compound	space group	system	method	result
SnMgO2	Cm	-	LDA	E$_{form}$ -1.94 eV per atom
Nb$_3$O$_8$Ti	P$\bar{4}$3m	-	MACE-MPA-0 (machine-learned potential)	lowest Γ-point phonon frequency excluding acoustic modes (imaginary reported as negative) 87.03 1/cm
Ba$_4$MnO$_8$Ta	Cmmm	-	PBE+U	cell volume per atom 16.2 A^3/atom
GeSi	R$\bar{3}$m	-	GFN1-xTB (tight binding)	C44 34.12 GPa
IN$_2$ScV$_2$	P$\bar{6}$m2	-	PET-OMat-S (machine-learned potential)	cell volume per atom 14.2 A^3/atom
C$_3$HfN$_6$Sr	R3	[0001], [1$\bar{1}$00] shear strain component = +1.5%	PBE0@PBE	calculated band gap 5.69 eV
molybdenum	Im$\bar{3}$m	Fmmm symmetry prior to relaxation	spline MEAM (force field)	energy relative to bcc 0.00 meV/atom
AlLaLuO$_6$Sc	R3	cell parameters taken from ScLaBiAlO$_6$	PBE	hole conductivity effective mass (directional harmonic mean) 1.077 m₀